Computed values

* Hf6In2N in Fm-3m, cubic: PET-OMat-S (machine-learned potential) formation energy per atom -0.50 eV/atom
* ScHfIr2 in I4/mmm, tetragonal: HSE06 (remark: doubtful: it includes the strain energy of another functional's geometry) formation energy per atom -1.15 eV/atom
* Hf4CN3 in P-3m1, trigonal: r²SCAN near-Fermi-level density of states (DOS, window half-width ≈ 0.2 eV) 0.227 states/eV per atom
* lithium tungstate-IV (100) surface in C2/c, monoclinic, 9.8 Å thick layer: TASK ionization potential 5.96 eV
* ZrTi2Ir2RhIn3 in Amm2: PET-MAD-S 1.6 (machine-learned potential) G_VRH 52.03 GPa, E_VRH 139.1 GPa, highest Γ-point phonon frequency of the simulation cell 252.3 cm^-1, formation energy referenced to the P-62m phases of Zr3Ir2RhIn3 and Ti3Ir2RhIn3 16.71 meV per atom, Voigt-Reuss-Hill Poisson ratio ν_VRH 0.337, speed of sound (longitudinal, polycrystalline) 4.440 km s⁻¹
* LaCoC2 in Amm2: PBEsol near-Fermi-level density of states (DOS, window half-width ≈ 0.4 eV) 0.456 states/eV per atom
* manganese disulfide, nanosheet: HSE06 ionization potential 6.10 eV
* BaSrAgBi (110) surface in F-43m, cubic, 5.7 Å thick layer: r²SCAN conduction band minimum below the vacuum level 2.55 eV
* Fe2Co3Pt4 (001) surface in C2/m, monoclinic, 7.5 Å thick layer: EAM (force field) surface energy per unit area 2.63 J/m2
* LaRhNiSi2 in P4/nmm, tetragonal: MACE-MPA-0 (machine-learned potential) bulk modulus K 108 GPa
* Mg2RuGa (10-10) surface in P6_3/mmc, hexagonal, 3.7 Å thick layer: HSE06 theoretical band-gap energy 0.00 eV
* Ca6Mg5Al in C2/m, neutral Ca vacancy (next to 2 Al, 6 Ca and 6 Mg), 24-atom cell: r²SCAN mean outward relaxation of the nearest neighbours around the defect -0.351 angstrom, displacement d_max of the most displaced host atom 1.432 angstrom